Calculated properties

At the r2SCAN meta-GGA level, Ga2O3 (C2/m, no. 12) (β-gallia-type structure, axes b < c < a, β = 104°, in hydrostatic tension) shows a distance between the Ga-O neighbours that the load stretches most (at 0% mean linear strain) of 2.016 Å, a distance between the Ga-O neighbours that the load stretches most (at 0.8% mean linear strain) of 2.032 Å, a distance between the Ga-O neighbours that the load stretches most (at 2% mean linear strain) of 2.057 Å and a distance between the Ga-O neighbours that the load stretches most (at 3% mean linear strain) of 2.087 Å.